DFT results

cristobalite-like germanium diselenide (space group I-42d, no. 122), N_i center by r²SCAN+rVV10 (remark: this charge state isn't settled) => Bader charge of the N atom (defect charge -3) -1.37 e
clean GaAs (110), reaction N (adatom) + As (top layer) → N (top layer) + As (adatom) (incorporation of an adatom), cell cross-section 1.35 nm² parallel to the surface by r²SCAN+rVV10 => Bader charge of the N atom (as an adatom) -1.15 e